compound; symmetry; system; method; mean radial shift ⟨Δr⟩ of the defect's first neighbours (negative if inward) [Å]; maximum change in position of a host atom [Å]
Au₃CuGa₄Sr₂; C222; neutral Au vacancy (VAu) (4-fold site), 30-site supercell; r2SCAN; -0.262; 0.315
Cu2SnS2Se; Cm; neutral Sn-on-Se antisite, 36-atom cell; r2SCAN; 0.111; 0.348